MgZnO2 [Pna21] by r²SCAN -> DOS effective mass of electrons m_de 0.314 m₀, minimum directional electron effective mass 0.317 m₀, electron effective mass in the heaviest direction 0.323 m₀, energy separation to the next conduction band at the CBM 4.19 eV, density of states effective mass of holes m_dh 5.128 m₀, lowest hole effective mass in any crystal direction 3.411 m₀
OPb [I4/mmm] by r²SCAN -> DOS effective mass of electrons m_de 0.638 m₀, minimum directional electron effective mass 0.394 m₀, electron effective mass in the heaviest direction 2.178 m₀, energy separation to the next conduction band at the CBM 1.20 eV, density of states effective mass of holes m_dh 3.35 m₀, lowest hole effective mass in any crystal direction 0.767 m₀
CsNb3O10Pb2 [P4/mmm] by r²SCAN -> DOS effective mass of electrons m_de 0.93 m₀, minimum directional electron effective mass 0.31 m₀, energy separation to the next conduction band at the CBM 0.10 eV, density of states effective mass of holes m_dh 1.81 m₀, lowest hole effective mass in any crystal direction 0.52 m₀, energy separation between the highest and second-highest valence bands at the VBM k-point 0.15 eV
InLiO6Si2 [C2/c] by r²SCAN -> DOS effective mass of electrons m_de 0.47 m₀, minimum directional electron effective mass 0.45 m₀, electron effective mass in the heaviest direction 0.52 m₀, energy separation to the next conduction band at the CBM 2.86 eV, density of states effective mass of holes m_dh 7.50 m₀, lowest hole effective mass in any crystal direction 3.48 m₀
Rb2PbSnBr6 [Fm-3m] by r2SCAN+rVV10 -> DOS effective mass of electrons m_de 0.80 m₀, minimum directional electron effective mass 0.25 m₀, electron effective mass in the heaviest direction 0.25 m₀, energy separation to the next conduction band at the CBM 0.00 eV, density of states effective mass of holes m_dh 0.10 m₀, lowest hole effective mass in any crystal direction 0.11 m₀
Ba2HfO4 [I4/mmm] by r²SCAN -> DOS effective mass of electrons m_de 0.56 m₀, minimum directional electron effective mass 0.49 m₀, electron effective mass in the heaviest direction 0.78 m₀, energy separation to the next conduction band at the CBM 0.26 eV, density of states effective mass of holes m_dh 4.95 m₀, lowest hole effective mass in any crystal direction 0.94 m₀
MoSBr [F-43m] by r2SCAN+rVV10 -> DOS effective mass of electrons m_de 1.581 m₀, minimum directional electron effective mass 0.78 m₀, electron effective mass in the heaviest direction 0.777 m₀, energy separation to the next conduction band at the CBM 0.86 eV, density of states effective mass of holes m_dh 30.864 m₀, lowest hole effective mass in any crystal direction 12.809 m₀
BeGeN2 [Pmc21] by r²SCAN -> DOS effective mass of electrons m_de 0.30 m₀, minimum directional electron effective mass 0.26 m₀, electron effective mass in the heaviest direction 0.37 m₀, energy separation to the next conduction band at the CBM 1.38 eV, density of states effective mass of holes m_dh 1.29 m₀, lowest hole effective mass in any crystal direction 0.55 m₀